SnZr$_{2}$ (space group P6$_{3}$/mmc, #194), spin-orbit: if heavy / the bands' velocities (r2SCAN, with PBEsol's spin-orbit correction) / ħω_p (r2SCAN, incl. any SOC correction) 1.65 eV